First-principles data

With GGA-PBEsol, we obtain for hexagonal Ti6Ga2P in P-62m, No. 189 a density of states within about 0.4 eV of the Fermi level of 0.966 states/eV per atom. Calculations on the point defect Pd_Cu (site 3 of 3) in triclinic Cu2C3S3 in P-1, No. 2 (substitution level 1/8) with SG4 yield a density of states within about 0.4 eV of the Fermi level of 0.267 states/eV per atom. With optB88-vdW, we obtain for trigonal Hf3Ti2VN6 in P3m1, No. 156 a density of states within about 0.4 eV of the Fermi level of 0.453 states/eV per atom. With vdW-DF3-opt1, we obtain for orthorhombic Y2Ge5 in Pmmn, No. 59 a density of states within about 0.4 eV of the Fermi level of 0.399 states/eV per atom.